Computed values

Within PBE, the (100) surface plane of hafnium(IV) oxide (HfO₂) [#29] (10.4 Å film) (remark: doubtful: it includes the strain energy of another functional's geometry) is found to have a surface energy σ of 1.28 J/m2.
rock-salt sodium iodide(110) surface (6.8 Å film) was studied in PBEsol, where its surface energy σ equals 0.24 J/m2.
Within revPBE, CoNiSi₂(001) surface [#4] (4.5 Å film) (remark: doubtful: it includes the strain energy of another functional's geometry) is found to have a surface energy σ of 1.36 J/m2.
B2 cobalt monoaluminide(110) surface (4.0 Å film) was studied in PBE, where its surface energy σ equals 2.27 J/m2.
Within PBEsol, zinc-blende aluminum monophosphide(110) surface [#216] (11.6 Å film) is found to have a surface energy σ of 1.00 J/m2.
BaSrPI(112̄0) surface [#160] (6.9 Å film) was studied in PBEsol, where its surface energy σ equals 0.64 J/m2.
PtInGa(110) surface [#216] (4.4 Å film) was studied in revPBE (remark: doubtful: it includes the strain energy of another functional's geometry), where its surface energy σ equals 0.72 J/m2.
Within PBEsol, HfCoSi(110) surface [#216] (6.1 Å film) is found to have a surface energy σ of 2.04 J/m2.
The (010) surface plane of nickel monosilicide (NiSi) [#59] (14.6 Å film) was studied in BLYP, where its surface energy σ equals 0.99 J/m2.
Within PET-MAD-S 1.6 (machine-learned potential), WMoSi₄(100) surface [#12] (7.8 Å film) is found to have a surface energy σ of 2.13 J/m2.
Within PET-OMAD-S (machine-learned potential), W₂Mo₅(100) surface [#12] (4.7 Å film) is found to have a surface energy σ of 3.51 J/m2.
Ta₂NbSi₆(001) surface [#21] (19.7 Å film) was studied in RPBE (remark: doubtful: it includes the strain energy of another functional's geometry), where its surface energy σ equals 2.30 J/m2.